Crystal & Space group & System & Theory & Remark & Result \\
\hline
CuReO4 & #62 & - & DFT (r2SCAN) & - & formation energy -1.4 eV atom⁻¹ \\
NiRh8 & #139 & - & DFT (r2SCAN) & - & volume per atom 13 Å3/atom \\
Ti5S8 & #12 & - & DFT (r2SCAN) & - & volume per atom 18 Å3/atom \\
NaLaTi2O6 & Cmcm & - & DFT (r2SCAN) & - & formation energy -3.3 eV atom⁻¹ \\
Ti2GeSi3 & C2 & (130) surface & DFT (r2SCAN) & on the TiGeSi side of (130), O next to Ti, H to Si and Ti & kinetic barrier to dissociation of surface-bound H2O with the r2SCAN meta-GGA 0.51 eV; energy of the H2O dissociation transition state with the r2SCAN functional -0.61 eV \\
BaCaMgH6 & #146 & - & an estimate of Ce³⁺'s light (r2SCAN+U ΔSCF and a learned potential's force constants, scaled to measurement) & in a strongly distorted host & estimated photon energy of 5d → 4f emission from trivalent cerium 1.70 eV \\
Pt4Cu3 & #194 & - & DFT (r2SCAN) & - & G-modulus 78.1 GPa; elastic modulus (E) 210 GPa \\
CaCoNiSi2 & I-4m2 & - & DFT (r2SCAN) & - & D_calc 4.72 g/cc; signed distance to the hull of all other phases (positive above) 0 meV/atom; atomisation energy per atom 4.75 eV atom⁻¹; D(EF) 0.44 per eV per atom \\
LiThCu4 & #186 & - & DFT (r2SCAN) & - & magnetic moment 0.0 μB per atom \\
Fe2MnAl & I4/mmm & (001) surface & DFT (r2SCAN) & - & surface energy per unit area 2.3 J m-2 \\
CsRbTlAlS4 & C2 & - & DFT (r2SCAN) & - & D_calc 3.70 g/cc; signed distance to the hull of all other phases (positive above) 69 meV/atom; atomisation energy per atom 3.47 eV atom⁻¹ \\
Re5Al8 & #87 & - & DFT (r2SCAN) & - & D_calc 9.88 g/cc; signed distance to the hull of all other phases (positive above) 240 meV/atom; atomisation energy per atom 5.24 eV atom⁻¹; D(EF) 0.25 per eV per atom \\
Ba24Zr3TcO31Cl & #99 & - & DFT (r2SCAN) & - & largest site-resolved magnetic moment 2.14 μB; μ0M 0.00 T; FM stabilisation energy against the most favourable competing order -1 meV per magnetic atom \\
CuBe3Zn2 & #166 & - & DFT (r2SCAN) & - & magnetic moment 0.0 μB per atom \\
SrCaN & #156 & (0001) facet & r2SCAN+rVV10 & - & surface energy per unit area 0.5 J m-2 \\
CsLiSnS3 & #2 & - & r2SCAN+rVV10 & - & K0 17 GPa \\